Calculated properties

amorphous phase of In-Ga-Zn-O with 1:1:4 cation stoichiometry, O atom (bonded to 2 In and 2 Zn at 1.92 to 2.21 Å), defect-free, quenched sample 6 by r2SCAN with semicore states (remark: such values missed their lab check; a learned potential made the glass) => ¹⁷O NMR quadrupolar coupling parameter C_Q 1.96 MHz
amorphous In-Ga-Zn oxide (In:Ga:Zn = 3:2:1), O atom (bonded to 2 Ga and 1 Zn; 3.22 Å from the defect) at interstitial H (charge -1; as a hydroxyl; nearest metals In at 2.6 Å, Ga at 2.6 Å, In at 2.6 Å, In at 2.6 Å and Ga at 2.9 Å) by HSE06 on r2SCAN geometries (remark: such values missed their lab check; a learned potential made the glass; it may ionize in a larger cell; metals trap two of the electrons, and in HSE06 such forms are almost never as stable as charge +1) => ¹⁷O NMR quadrupolar coupling parameter C_Q 5.92 MHz
amorphous Ga-Zn oxide (Ga:Zn = 5:1), O atom (bonded to 2 Ga and 1 Zn; 2.58 Å from the defect) at an O vacancy holding two H (charge +2; as one H on metal and a hydroxyl; the missing O was bonded to 3 Ga; nearest metals Ga at 1.8 Å, Ga at 2.0 Å, Ga at 2.2 Å, Ga at 3.1 Å and Zn at 3.6 Å) by r2SCAN (remark: such values missed their lab check; a learned potential made the glass) => ¹⁷O NMR quadrupolar coupling parameter C_Q 5.30 MHz, ηQ 0.57
amorphous Ga-Zn oxide (Ga:Zn = 1:2), O atom (bonded to 1 Ga and 2 Zn; 2.71 Å from the defect) at an O vacancy holding one H (charge +1; as H on metal; the missing O was bonded to 1 Ga and 3 Zn; nearest metals Ga at 1.7 Å, Zn at 2.2 Å, Zn at 2.3 Å, Zn at 2.6 Å and Zn at 3.4 Å) by HSE06 on r2SCAN geometries (remark: such values missed their lab check; a learned potential made the glass) => ¹⁷O NMR quadrupolar coupling parameter C_Q 4.34 MHz
amorphous phase of In-Ga-Zn-O with 2:1:3 cation stoichiometry, O atom (bonded to 3 In, 1 Ga and 1 Zn; to 2 In and 1 Ga without the defect; 3.88 Å from the defect) at an O vacancy (charge +2; the missing O was bonded to 3 In and 1 Zn; nearest metals In at 2.1 Å, In at 2.4 Å, In at 2.7 Å, Zn at 2.8 Å and Zn at 3.4 Å) by r2SCAN (remark: such values missed their lab check; a learned potential made the glass; includes a lasting rearrangement of the glass) => ¹⁷O NMR quadrupolar coupling parameter C_Q -1.98 MHz, ηQ 0.59
amorphous phase of In-Ga-Zn-O with 4:1:1 cation stoichiometry, O atom (bonded to 3 In; 2.49 Å from the defect) at interstitial H (charge +1; as a hydroxyl; nearest metals In at 2.6 Å, In at 2.7 Å, In at 2.7 Å, In at 3.0 Å and In at 3.1 Å) by r2SCAN (remark: such values missed their lab check; a learned potential made the glass) => ¹⁷O NMR quadrupolar coupling parameter C_Q 5.53 MHz, ηQ 0.34
non-crystalline In-Zn oxide of metal composition In:Zn = 1:1, O atom (bonded to 1 In and 3 Zn; to 1 In and 2 Zn without the defect; 3.09 Å from the defect) at an O vacancy holding one H (charge +1; as H on metal; the missing O was bonded to 1 In and 3 Zn; nearest metals In at 1.8 Å, Zn at 2.1 Å, Zn at 2.3 Å, Zn at 3.1 Å and Zn at 3.3 Å) by LAK on r2SCAN geometries (remark: such values missed their lab check; a learned potential made the glass; includes a lasting rearrangement of the glass) => ¹⁷O NMR quadrupolar coupling parameter C_Q -3.29 MHz
amorphous phase of In-Ga-Zn-O with 2:2:1 cation stoichiometry, O atom (bonded to 2 In and 1 Ga; 3.92 Å from the defect) at interstitial H (charge -1; as a hydroxyl; nearest metals In at 2.6 Å, Ga at 2.7 Å, In at 2.8 Å, Ga at 2.8 Å and In at 2.8 Å) by r2SCAN (remark: such values missed their lab check; a learned potential made the glass; metals trap two of the electrons, and in HSE06 such forms are almost never as stable as charge +1; includes a lasting rearrangement of the glass) => ¹⁷O NMR quadrupolar coupling parameter C_Q 5.15 MHz, ηQ 0.72